Calculated properties

1. cubic CaSrSi (F-43m, No. 216): HSE calculated Eg^dir 0.915 eV
2. monoclinic ZrMgNa2Se4 (P2/m, No. 10), neutral Se vacancy (V_Se) (next to 2 Mg, 3 Na and 1 Zr), 32-atom cell: BEEF-vdW net spin magnetic moment per cell 0.001 μB, largest on-site spin moment 0.000 μB
3. hexagonal Pb3CuHf5 (P63/mcm, No. 193), Sb substituting for Pb (Sb_Pb), 1 in 12: GGA-PBEsol ΔE_sub -1.21 eV
4. trigonal Ga2Pd2ScY(11-20) slab (P-3m1, No. 164), 8.8 Å film: WC (remark: doubtful: it includes the strain energy of another functional's geometry) surface energy σ 1.69 J/m^2
5. tetragonal In2PBi (I-42d, No. 122): DFT-LDA formation enthalpy -0.08 eV/atom
6. trigonal Ni2PdCo3(11-20) slab (P3m1, No. 156), 6.3 Å film: HSE (remark: doubtful: the cells may be in different spin or electronic states, so their differences needn't come from the stated change) mean density of states in a window of roughly ±0.2 eV centred on EF 0.217 states/eV per atom, spin polarization near the Fermi level 14.39 %
7. monoclinic TiHfS2Se2 (C2/m, No. 12), P substituting for S (P_S), 1 in 12: rVV10 ΔE_sub 2.26 eV
8. orthorhombic TlCs2Sb(100) slab (Imm2, No. 44), 13.8 Å film: HSE calculated E_gap 0.86 eV
9. BiInO3 (R3c), (11-20) surface, 11.7 Å film: HSE conduction band minimum below the vacuum level 3.11 eV
10. rhombohedral WNa3O3F3 (R3, No. 146): PET-MAD-S 1.6 (machine-learned potential) C44 29.33 GPa, Poisson's ratio (Hill) 0.271, polycrystalline longitudinal sound velocity 4.432 km/s, speed of sound (shear waves, polycrystal) 2.483 km/s, elastic Debye temperature θD 348.5 K
11. Al2FeMn, (110)-oriented slab, about 8 Å thick, with Cr for the outermost Fe: PBEsol+DMFT largest paramagnetic-state d-shell local moment at long times 2.752 μB, highest instantaneous on-site magnetic moment of the d electrons 3.081 μB
12. orthorhombic LaLiGe2(001) slab (Pnma, No. 62), 10.8 Å film: GGA-PBEsol workfunction 3.48 eV